r2SCAN run on InAgAsCl [#156], -2% biaxial strain in the (0001) plane finished: strain normal to the (0001) plane = 1.730 %
PBE run on Ga₂W₃Hf₃ [#155], +1.5% biaxial strain in the (0001) plane finished: strain normal to the (0001) plane = -1.627 %
PBE+D3(BJ) run on VMoS₂Se₂ [#187], +1.2% biaxial strain in the (0001) plane finished: strain normal to the (0001) plane = -0.458 %
LDA run on ZnMgSe₂ [#160], +0.75% biaxial strain in the (0001) plane finished: strain normal to the (0001) plane = -0.565 %